Computed values

1. Si0.5Ge0.5(100)-(2×1), with one H on each dimer atom, then modified (added HF: 2.4 per nm²), recoil ejection of SiF3 from the surface, kick along the outward normal to the group SiF3 as a whole, which has 1 Si-Ge bond to the surface and whose Si lies 1.01 Å below the highest atom, 1.22 nm² cell at 0 K, one trajectory after a recoil of 4.088 eV: r²SCAN molecular dynamics peak restoring force F_max on SiF3 2.00 eV/Å, height gain of the SiF3 at peak restoring force 0.77 angstrom, θ of ejected SiF3 (from the normal, on clearing the surface) 29 degrees, in-plane centre-of-mass kinetic energy of the SiF3 group as it comes free 0.08 eV, internal (rotational + vibrational) kinetic energy of the ejected SiF3 as it comes clear 0.06 eV, total kinetic energy of the slab atoms at the moment the SiF3 comes clear 0.20 eV